Simulation summary

| compound | symmetry | theory | result |
|---|---|---|---|
| BaAg$_{4}$Al$_{6}$ | #187 | r²SCAN | V$_{zz}$(Ba) -5.54 ×10²¹ V/m²; asymmetry parameter η of the Ba EFG tensor 0.00; absolute value of eQV_zz/h at the barium nucleus 31.6 MHz; frequency of the uppermost Ba NQR line 15.8 MHz |
| C$_{6}$H$_{19}$N$_{4}$O$_{7}$P | #4 | r²SCAN+rVV10 | V$_{zz}$(P) 4.36 ×10²¹ V/m²; asymmetry parameter η of the P EFG tensor 0.84 |
| C$_{16}$H$_{20}$MnN$_{8}$O$_{6}$ | #2 | r²SCAN+rVV10 | V$_{zz}$(Mn) -1.62 ×10²¹ V/m²; asymmetry parameter η of the Mn EFG tensor 0.17; absolute value of eQV_zz/h at the manganese nucleus 12.9 MHz; frequency of the uppermost Mn NQR line 3.85 MHz |
| Rb2LiPdBr6 | R-3m | r²SCAN+rVV10 | V$_{zz}$(Li) 0.02 ×10²¹ V/m² |
| SrTh(PO$_{4}$)$_{2}$ | #5 | r²SCAN | V$_{zz}$(Sr) -7.02 ×10²¹ V/m²; asymmetry parameter η of the Sr EFG tensor 0.29; absolute value of eQV_zz/h at the strontium nucleus 51.8 MHz; frequency of the uppermost Sr NQR line 8.57 MHz; V$_{zz}$(Th) -46.7 ×10²¹ V/m²; asymmetry parameter η of the Th EFG tensor 0.08 |
| Hf$_{4}$C$_{2}$SbAs | #187 | r²SCAN | V$_{zz}$(C) 0.10 ×10²¹ V/m²; asymmetry parameter η of the C EFG tensor 0.00; V$_{zz}$(Sb) -19.0 ×10²¹ V/m²; asymmetry parameter η of the Sb EFG tensor 0.00; absolute value of eQV_zz/h at the antimony nucleus 250 MHz; frequency of the uppermost Sb NQR line 75.0 MHz |
| neodymium silver germanide NdAg2Ge2 | I4/mmm | r²SCAN | V$_{zz}$(Ag) -3.28 ×10²¹ V/m²; asymmetry parameter η of the Ag EFG tensor 0.00; V$_{zz}$(Ge) 5.17 ×10²¹ V/m²; asymmetry parameter η of the Ge EFG tensor 0.00; absolute value of eQV_zz/h at the germanium nucleus 24.5 MHz; frequency of the uppermost Ge NQR line 4.08 MHz |
| SrIn6Sn2 | P-3m1 | r²SCAN | V$_{zz}$(Sr) -2.03 ×10²¹ V/m²; asymmetry parameter η of the Sr EFG tensor 0.00; absolute value of eQV_zz/h at the strontium nucleus 15.0 MHz; frequency of the uppermost Sr NQR line 2.50 MHz; V$_{zz}$(Sn) -5.26 ×10²¹ V/m²; asymmetry parameter η of the Sn EFG tensor 0.00 |
| Nb$_{3}$Al$_{2}$C | #213 | r²SCAN | V$_{zz}$(Nb) -15.2 ×10²¹ V/m²; asymmetry parameter η of the Nb EFG tensor 0.92; absolute value of eQV_zz/h at the niobium nucleus 118 MHz; frequency of the uppermost Nb NQR line 18.2 MHz; V$_{zz}$(Al) -1.24 ×10²¹ V/m²; asymmetry parameter η of the Al EFG tensor 0.00 |
| Nb$_{3}$TeBr$_{3}$Cl$_{4}$ | #156 | r²SCAN+rVV10 | V$_{zz}$(Br) 17.3 ×10²¹ V/m²; asymmetry parameter η of the Br EFG tensor 0.95; absolute value of eQV_zz/h at the bromine nucleus 129 MHz; frequency of the uppermost Br NQR line 73.5 MHz |
| Zr$_{2}$PdCu$_{3}$Al$_{2}$ | #156 | r²SCAN | V$_{zz}$(Pd) -1.72 ×10²¹ V/m²; asymmetry parameter η of the Pd EFG tensor 0.00; absolute value of eQV_zz/h at the palladium nucleus 27.4 MHz; frequency of the uppermost Pd NQR line 8.23 MHz |
| Rb$_{3}$Cd$_{2}$SbO$_{6}$ | #12 | r²SCAN | V$_{zz}$(Cd) 8.50 ×10²¹ V/m²; asymmetry parameter η of the Cd EFG tensor 0.20; V$_{zz}$(Sb) 2.52 ×10²¹ V/m²; asymmetry parameter η of the Sb EFG tensor 0.06; absolute value of eQV_zz/h at the antimony nucleus 33.0 MHz; frequency of the uppermost Sb NQR line 9.91 MHz |
| Au$_{5}$As | #38 | r²SCAN | V$_{zz}$(As) -2.56 ×10²¹ V/m²; asymmetry parameter η of the As EFG tensor 0.61; absolute value of eQV_zz/h at the arsenic nucleus 19.3 MHz; frequency of the uppermost As NQR line 10.2 MHz |
| BaRh$_{2}$B$_{2}$ | #70 | r²SCAN | V$_{zz}$(B) 1.01 ×10²¹ V/m²; asymmetry parameter η of the B EFG tensor 0.86; absolute value of eQV_zz/h at the boron nucleus 0.990 MHz; frequency of the uppermost B NQR line 0.553 MHz |
| SrPdCu | #187 | r²SCAN | V$_{zz}$(Sr) -4.30 ×10²¹ V/m²; asymmetry parameter η of the Sr EFG tensor 0.00; absolute value of eQV_zz/h at the strontium nucleus 31.7 MHz; frequency of the uppermost Sr NQR line 5.29 MHz; V$_{zz}$(Pd) 5.26 ×10²¹ V/m²; asymmetry parameter η of the Pd EFG tensor 0.00 |
| Ba2MgIn6 | P-3m1 | r²SCAN | V$_{zz}$(Ba) 0.83 ×10²¹ V/m²; asymmetry parameter η of the Ba EFG tensor 0.00; absolute value of eQV_zz/h at the barium nucleus 4.71 MHz; frequency of the uppermost Ba NQR line 2.36 MHz; V$_{zz}$(Mg) -0.30 ×10²¹ V/m²; asymmetry parameter η of the Mg EFG tensor 0.00 |
| ScPd$_{7}$Au$_{4}$ | #2 | r²SCAN | V$_{zz}$(Sc) 0.94 ×10²¹ V/m²; asymmetry parameter η of the Sc EFG tensor 0.55; absolute value of eQV_zz/h at the scandium nucleus 4.98 MHz; frequency of the uppermost Sc NQR line 1.03 MHz |
| ZrVCl6 | P-31c | r²SCAN+U+rVV10 | V$_{zz}$(Zr) 0.176 ×10²¹ V/m²; asymmetry parameter η of the Zr EFG tensor 0.00; absolute value of eQV_zz/h at the zirconium nucleus 0.749 MHz; frequency of the uppermost Zr NQR line 0.225 MHz; V$_{zz}$(V) -0.32 ×10²¹ V/m²; asymmetry parameter η of the V EFG tensor 0.00 |
| Sr$_{3}$Au$_{3}$Sn$_{2}$ | #63 | r²SCAN | V$_{zz}$(Sn) 7.21 ×10²¹ V/m²; asymmetry parameter η of the Sn EFG tensor 0.73 |
| Cs2UBr6 | Fm-3m | r²SCAN+U | V$_{zz}$(Cs) 0.20 ×10²¹ V/m²; asymmetry parameter η of the Cs EFG tensor 0.31; absolute value of eQV_zz/h at the cesium nucleus 0.017 MHz; frequency of the uppermost Cs NQR line 0.004 MHz; V$_{zz}$(Br) 5.67 ×10²¹ V/m²; asymmetry parameter η of the Br EFG tensor 0.04 |
| SrZn$_{3}$Al | #107 | r²SCAN | V$_{zz}$(Sr) 1.73 ×10²¹ V/m²; asymmetry parameter η of the Sr EFG tensor 0.00; absolute value of eQV_zz/h at the strontium nucleus 12.8 MHz; frequency of the uppermost Sr NQR line 2.13 MHz; V$_{zz}$(Al) 0.67 ×10²¹ V/m²; asymmetry parameter η of the Al EFG tensor 0.00 |
| RbSO2Br | Pmmn | r²SCAN+rVV10 | V$_{zz}$(O) -9.45 ×10²¹ V/m²; asymmetry parameter η of the O EFG tensor 0.64; absolute value of eQV_zz/h at the oxygen nucleus 5.85 MHz; frequency of the uppermost O NQR line 1.64 MHz |
| Hf$_{2}$NiN | #63 | r²SCAN | V$_{zz}$(Ni) -8.49 ×10²¹ V/m²; asymmetry parameter η of the Ni EFG tensor 0.67; absolute value of eQV_zz/h at the nickel nucleus 33.2 MHz; frequency of the uppermost Ni NQR line 17.8 MHz; V$_{zz}$(N) -2.55 ×10²¹ V/m²; asymmetry parameter η of the N EFG tensor 0.12 |
| CaSn2F6 | C2/c | r²SCAN | V$_{zz}$(Ca) -1.38 ×10²¹ V/m²; asymmetry parameter η of the Ca EFG tensor 0.76; absolute value of eQV_zz/h at the calcium nucleus 1.36 MHz; frequency of the uppermost Ca NQR line 0.274 MHz; V$_{zz}$(Sn) -19.0 ×10²¹ V/m²; asymmetry parameter η of the Sn EFG tensor 0.27 |